Calculated properties

Q: What does PBEsol give for orthorhombic LiSbS₂ (space group Pmmm) (at 4 GPa)?
A: The longest distance from Li to its first shell of neighbours is 2.327 Å and the change in volume is -7.686 %.

Q: What does PBEsol give for monoclinic LiCrS₂ (space group C2/m) (+0.5% uniaxial strain along [001])?
A: The longest distance from Li to its first shell of neighbours is 2.573 Å and the mean transverse strain is -0.082 %.